Calculations on TlPbGaF6 [P3] with r²SCAN yield an electron band mass of 0.70 m₀.
With AK13, we obtain for ZnAlNO [Pca21] an electron band mass of 0.37 m₀.